Calculated properties

formula & symmetry & theory & remark & result \\
\hline
tetragonal Y$_6$PdAl$_2$ & No. 136 & DFT (r2SCAN) & - & L* value 79; a* (CIELAB colour) 0.00; b* coordinate in CIELAB colour space 7; CIELAB chroma C* 7 \\
NiCu3 & Pm-3m & DFT (r2SCAN) & metallic, and in good metals electrons carry most of the heat & κ$_{el}$ at 300 K from the Wiedemann–Franz relation 240 W m⁻¹ K⁻¹; B/G 3.07; longitudinal speed of sound 5.26 km/s; shear sound velocity 2.51 km/s; average elastic wave velocity v$_m$ 2.82 km/s; Debye temperature θ$_D$ 376 K; minimum lattice contribution to the thermal conductivity 1.1 W m⁻¹ K⁻¹ \\
trigonal V$_3$CrIn$_2$C$_2$ & No. 156 & DFT (r2SCAN) & - & Drude plasma frequency 2.24 eV; rms Fermi velocity ⟨v_F²⟩^(1/2) 2.66 ×10⁵ m/s; bulk resistivity × electron mean free path 28.1 ×10⁻¹⁶ Ω m²; lowest plasma frequency ω$_p$ 0.77 eV; largest principal plasma frequency 2.69 eV; product of bulk resistivity and mean free path (ρ$_{0λ}$) along the optimal axis 19.5 ×10⁻¹⁶ Ω m² \\
monoclinic Cu$_2$NiSnS$_4$ & No. 5 & DFT (r2SCAN) & - & single-crystal elastic constant C44 33.5 GPa; single-crystal elastic constant C55 28.5 GPa; single-crystal elastic constant C66 43.7 GPa; single-crystal elastic constant C15 -12.9 GPa; single-crystal elastic constant C25 -0.4 GPa; single-crystal elastic constant C35 14.7 GPa \\
cubic ScMgAuGa & No. 216 & DFT (r2SCAN) & - & L* value 74; a* (CIELAB colour) 6; b* coordinate in CIELAB colour space -10; CIELAB chroma C* 11 \\
monoclinic Rb$_3$AmP$_2$S$_8$ & No. 4 & r2SCAN+rVV10 & - & ΔH$_f$ -1.2 eV atom⁻¹ \\
monoclinic La$_3$Rh$_2$Ge$_4$ & No. 12 & DFT (r2SCAN) & - & L* value 74; a* (CIELAB colour) 2; b* coordinate in CIELAB colour space 3; CIELAB chroma C* 4 \\
hexagonal CaNi$_5$ & No. 191 & DFT (r2SCAN) & - & R at λ = 450 nm 54 %; R at λ = 550 nm 61 %; R at λ = 633 nm 63 %; R at λ = 650 nm 63 % \\
linarite (PbCu(SO$_4$)(OH)$_2$) & - & r2SCAN+rVV10 & - & effective mass of holes in the b direction 1.0 m₀; m$_h$* (∥ a) 6.8 m₀ \\
Y2AuO2 & I4/mmm & DFT (r2SCAN) & - & wavelength of the dip in reflectivity 540 nm; dip reflectance 9 % \\
Na(H2S)(SeH) & C2/m & r2SCAN+rVV10 & - & nearest-neighbour H–S distance 1.38 Å; nearest-neighbour H–Se distance 1.47 Å; nearest-neighbour Na–S distance 2.79 Å \\
Co4Ni3Pt & Pmma & DFT (r2SCAN) & - & magnetic moment at the Pt site 0.38 μB \\